compound; symmetry; system; method; remark; E_form [eV per atom]; observed
L12 MnNi3; Pm-3m; -; DFT-LDA; -; 0.0; -
SrCaAg; Cmcm; -; DFT-LDA; doubtful: it includes the strain energy of another functional's geometry; -0.1; -
Ni2CoMo; P4/mmm; -; RPA@PBEsol; doubtful: it includes the strain energy of another functional's geometry; 0.1; -
MnCaSbH; P4/nmm; -; OFR2; "not the ground state; doubtful: it includes the strain energy of another functional's geometry"; -0.5; -
BaPtInGe2; I4mm; -; DFT (PBEsol); -; -0.6; -
rutile tungsten dioxide; P4_2/mnm; -; SCAN+rVV10; -; -2.0; WO2 (P21/c): formation enthalpy = -134 kcal/mol
CdMgRbCsSb2; Pmm2; 1:1 superlattice; PET-OMAD-S (machine-learned potential); -; -0.5; -
BiTa2Zr4Sb; P4/mmm; 2:2 superlattice; DFT (PBEsol); -; -0.3; -